Computed values

r²SCAN+rVV10 run on B0.929Sb0.071N (P21/m, monoclinic), substitutionally disordered alloy (remark: The cell didn't keep the structure that is given, since its atoms moved up to 1.6 Å from their sites, the atoms of one kind of site moved 0.34 Å together and it was strained by 21%, so its values are those of a distorted form) finished: average B–N bond length = 1.45 Å, average Sb–N bond length = 2.01 Å
r²SCAN+rVV10 run on Pb0.622Zn0.378Se (Fm-3m, cubic), substitutionally disordered alloy (remark: The cell didn't keep the structure that is given, since its atoms moved up to 1.2 Å from their sites, so its values are those of a distorted form) finished: average Pb–Se bond length = 3.11 Å, average Zn–Se bond length = 2.94 Å
r²SCAN+rVV10 run on Pb0.633Cu0.367S (Fm-3m, cubic), substitutionally disordered alloy (remark: The cell didn't keep the structure that is given, since its atoms moved up to 2.2 Å from their sites and it was strained by 5%, so its values are those of a distorted form) finished: average Pb–S bond length = 2.99 Å, average Cu–S bond length = 2.86 Å
r2SCAN run on SrHf0.5Sn0.5O3 (I4/mcm, tetragonal), substitutionally disordered alloy (remark: The cell didn't keep the structure that is given, since the atoms of one kind of site moved 0.32 Å together, so its values are those of a distorted form) finished: average Hf–O bond length = 2.07 Å, average Sn–O bond length = 2.06 Å
r2SCAN run on Mg0.375Cu0.625WO4 (P2/c, monoclinic), substitutionally disordered alloy (remark: The cell didn't keep the structure that is given, since it was strained by 5%, so its values are those of a distorted form) finished: average Mg–O bond length = 2.11 Å, average Cu–O bond length = 2.10 Å
r²SCAN+rVV10 run on Se0.938Fe0.062O2 (P42/mbc, tetragonal), substitutionally disordered alloy (remark: The cell didn't keep the structure that is given, since its atoms moved up to 1.2 Å from their sites and it was strained by 5%, so its values are those of a distorted form) finished: average Se–O bond length = 1.76 Å, average Fe–O bond length = 1.85 Å
r²SCAN+rVV10 run on B0.967Pd0.033N (P63/mmc), random alloy (remark: The cell didn't keep the structure that is given, since its atoms moved up to 1.3 Å from their sites, the atoms of one kind of site moved 0.32 Å together and it was strained by 11%, so its values are those of a distorted form) finished: average B–N bond length = 1.45 Å, average Pd–N bond length = 1.99 Å
r2SCAN run on AgIn0.25As0.75Se2 (R-3m), random alloy (remark: The cell didn't keep the structure that is given, since it was strained by 4%, so its values are those of a distorted form) finished: average In–Se bond length = 2.82 Å, average As–Se bond length = 2.87 Å
r2SCAN run on Ga1.25Sb0.75O3 (C2/m), random alloy (remark: The cell didn't keep the structure that is given, since its atoms moved up to 1.7 Å from their sites, so its values are those of a distorted form) finished: average Ga–O bond length = 2.07 Å, average Sb–O bond length = 2.34 Å
r2SCAN run on Si1.889Te1.111N4 (P63/m, hexagonal), substitutionally disordered alloy (remark: The cell didn't keep the structure that is given, since its atoms moved up to 1.8 Å from their sites, so its values are those of a distorted form) finished: average Si–N bond length = 1.76 Å, average Te–N bond length = 2.25 Å
r2SCAN run on Mg0.631Sn0.369O (Fm-3m, cubic), substitutionally disordered alloy (remark: The cell didn't keep the structure that is given, since its atoms moved up to 1.9 Å from their sites and it was strained by 4%, so its values are those of a distorted form; The semilocal gap was 0.11 eV narrower at other k-points than at the end members' valleys, so the gap is too wide by about that) finished: average Mg–O bond length = 2.33 Å, average Sn–O bond length = 2.76 Å
r²SCAN+rVV10 run on Pb0.486Ge0.514Te (Fm-3m), random alloy (remark: The cell didn't keep the structure that is given, since the atoms of one kind of site moved 0.15 Å together, so its values are those of a distorted form) finished: average Pb–Te bond length = 3.23 Å, average Ge–Te bond length = 3.10 Å